First-principles data

crystal  symmetry  method  result
SrYAgF6  P-31c  r2SCAN  distance between the nearest yttrium and fluorine atoms 2.18 angstrom; distance between the nearest strontium and fluorine atoms 2.43 angstrom; distance between the nearest silver and fluorine atoms 2.46 angstrom
Ca2Ir4GeP3  P-4m2  r2SCAN  electronic density of states N(E_F) with SO coupling 0.31 per eV per atom
Na2Th(PO4)2  C2/c  r2SCAN  ⟨q_Bader⟩(Na) 0.91 e; ⟨q_Bader⟩(Th) 2.91 e; ⟨q_Bader⟩(P) 3.87 e; ⟨q_Bader⟩(O) -1.56 e
MgNiPtO4  Imma  r2SCAN+U  elastic stiffness C44 72.9 GPa; elastic stiffness C55 64.3 GPa; elastic stiffness C66 37.6 GPa